DFT results

DFT (r2SCAN) run on TbCoH6 (R-3m) finished: volume = 7 A^3/atom
DFT (r2SCAN) run on In3V2Ti4N3 (C2/c) finished: volume = 14 A^3/atom